- germanium (110) surface, fully hydrogen-terminated with one H per top Ge atom, after adsorbing 4.4 HCl per nm², lateral cell area of 1.36 nm²: r2SCAN+rVV10 (remark: a rebuilt layer, which a real surface needn't reach; from a provisional projection) ⟨ICOHP⟩ of Cl–Ge bonds, added Cl bound to 1 Ge -6.08 eV, average Cl–Ge ICOBI of added Cl atoms coordinated to 1 Ge 0.85